Formula; Symmetry; System; Functional; Electronic DOS in a window of about ±0.4 eV centered on the Fermi energy [states/eV per atom]
triclinic Ag₇Al; P-1; neutral V_Ag (site 3 of 4), 24-atom host supercell; r2SCAN meta-GGA; 0.272
Cu3Au-type VIr₃; -; Mg_V, site fraction 1/8; DFT (PBEsol); 0.629
β-WB; Cmcm; P substituting for B, 12.5% P; r2SCAN meta-GGA; 0.354
tetragonal Sr₃ScIn₁₂; P4/mmm; -; r2SCAN meta-GGA; 0.488